## bare Ru(0001), reaction CoCp2 → Co(C5H5)* + C5H5* (CoCp2 = bis(cyclopentadienyl)cobalt), 1.01 nm² cell, gas at 10 Pa
transition-state theory on rev-vdW-DF2//r2SCAN+rVV10 results
remark: this method missed its lab check on sticking probabilities; a higher saddle may lie on the way; an unconfirmed saddle; crowded by its periodic images; its electronic state is in doubt; with estimated vibrations
log10 of the site-normalised net rate (s⁻¹) at 150 °C, parallel reactions not considered: 4.0
log10 of the site-normalised net rate (s⁻¹) at 250 °C, parallel reactions not considered: 4.2
log10 of the site-normalised net rate (s⁻¹) at 350 °C, parallel reactions not considered: 4.2
log10 of the site-normalised net rate (s⁻¹) at 450 °C, parallel reactions not considered: 4.1

## amorphous SiO₂ surface at a coverage of 4.1 OH per nm², O atom (in a molecule with no bond to the surface; bonded to C; accepting 2 H bonds from O) of intact adsorbed acetylacetone (enol), coverage 0.69 × 10¹⁴ cm⁻²
r2SCAN ΔSCF on r2SCAN+rVV10 geometries results
remark: its lab check passed, but had no case like this; one small patch, and a learned potential made the glass; the surface is metastable, as it has a lower form
binding energy Eb of the oxygen 1s level with respect to the vacuum level of the surface without adsorbates (calibrated to one measured line): 537.63 eV
ΔBE(O 1s) vs. the substrate peak: -0.57 eV
O 1s XPS shift due to initial-state effects, measured from the substrate's own peak: -0.08 eV
final-state component of the O 1s CLS (referenced to the substrate line): -0.49 eV

## amorphous Ga₂O₃ (a-Ga₂O₃), O atom (bonded to 3 Ga; 3.25 Å from the defect) at interstitial H (charge -1; as H on metal; nearest metals Ga at 1.6 Å, Ga at 2.3 Å, Ga at 2.6 Å, Ga at 2.7 Å and Ga at 3.1 Å)
HSE06 on r2SCAN geometries results
remark: such values missed their lab check; a learned potential made the glass; usually not the lowest form at this charge; includes a lasting rearrangement of the glass
¹⁷O QCC (C_Q): 4.95 MHz

## bare a-InGaZnO₄, surface Zn atom (bonded to 3 O, and to N of the adsorbate; 1.5 Å below the adsorbate-free surface's top heavy atom) beside intact adsorbed ZrCp(NMe2)3, coverage 0.86 × 10¹⁴ cm⁻²
HSE06 ΔSCF on r2SCAN+rVV10 geometries results
remark: its lab check passed, but had no case like this; one small patch, and a learned potential made the glass; at best metastable, as a reacted form is lower
ΔBE(Zn 2p3/2) vs. the substrate peak: -0.04 eV

## unsupported 6-cation-layer HfO₂ (1̄11) slab cleaved from the monoclinic P21/c phase, unpassivated, 44 Å² cell containing 2 Lu_Hf and 1 oxygen vacancy, dopants in the second cation layer from the surface
r2SCAN+rVV10 results
remark: not checked against measurements
mean CN_eff(Lu): 6.6
average Lu–ligand distance in the first coordination shell: 2.240 angstrom
average Bader charge of Lu: 2.13 e
distance between the two closest Lu atoms: 3.59 angstrom
smallest separation between lutetium and a vacant oxygen site: 3.43 angstrom
mean Δ(bond vector) far from dopants: 0.06 angstrom

## β-Si3N4(0001) with 6.0 Cl and 6.0 NH per nm², recoil ejection of H from the surface, kick along the outward normal to the H atom, which has 1 H-N bond to the surface and lies 1.01 Å below the highest atom, 1.50 nm² cell at 0 K, one trajectory after a recoil of 5.4 eV
r2SCAN molecular dynamics results
E⊥(H) at t = 43.84 fs: 0.26 eV

## Mg_i in amorphous Ta₂O₅, charge state q = +2, arithmetic mean over cells
HSE06 on r2SCAN geometries results
remark: not checked against measurements; a learned potential made the glass
migration energy barrier to a distance of 10 Å, referenced to the lowest site: 1.75 eV

## oxygen interstitial (O_i) in a-In-Ga-Zn-O with In:Ga:Zn = 2:1:3, at a site where it rests at charge 0 as a peroxide ion, with O bonded to In at 2.16 Å, In at 2.25 Å, In at 2.29 Å, and O bonded to Zn at 2.07 Å, Zn at 2.10 Å, Fermi level at the conduction band minimum, against ½O2
HSE06 (relaxed in HSE06) results
remark: a learned potential made the glass; not checked against measurements, and a related check on crystals missed; one site in one model; a lower form of another sort isn't counted
defect formation energy E^f[X^q] for q = -1: 0.66 eV

## amorphous In-Ga-Zn oxide (In:Ga:Zn = 4:1:1), Ga atom (bonded to 4 O; to 5 O without the defect; 3.73 Å from the defect) at an O vacancy (charge 0; the missing O was bonded to 3 In and 1 Zn; nearest metals In at 1.9 Å, In at 2.0 Å, In at 2.4 Å, Zn at 2.7 Å and Ga at 3.6 Å)
HSE06 on r2SCAN geometries results
remark: such values missed their lab check; a learned potential made the glass; it may ionize in a larger cell
C_Q (e²qQ/h) of ⁷¹Ga: -22.4 MHz

## W(110) (clean surface), reaction [C5H7O2]* + WCl5 → Cl* + [C5H7O2]WCl4* at a full inhibitor layer of acetylacetone (enol) (bound by Hacac → C5H7O2* + ½ H2; 2.7 per nm²), slab cell with a surface area of 1.48 nm²
optB88-vdW//r2SCAN+rVV10 results
remark: not checked against measurements
reaction energy from the separated reactants to the adsorbed products: -0.73 eV

## freestanding (001) film of orthorhombic TiO₂ (brookite, space group Pbca) with a thickness of 6 cation layers, indexed with a = 9.2 Å, b = 5.4 Å, c = 5.1 Å, coverage of 3 H₂O per 50 Å² on each surface
r2SCAN+rVV10 results
remark: not checked against measurements; sensitive to the arrangement of H; the k-mesh can miss a band edge
ionisation energy I (mean of top and bottom faces): 6.97 eV
mean of the top- and bottom-surface EAs: 4.18 eV
theoretical band gap Eg (counting any surface states): 2.79 eV

## wz-GaN:Mg,Zr with 16.7% Mg and 16.7% Zr as percentages of all cation sites, (0001) epitaxial film, +2% biaxial strain, alloy modeled by one Ga₃₂Mg₈Zr₈N₄₈ SQS
DFT-LDA results
remark: not checked against measurements
basal-plane static dielectric constant at fixed strain: 11.52
low-frequency dielectric constant for E ∥ c, clamped cell: 15.79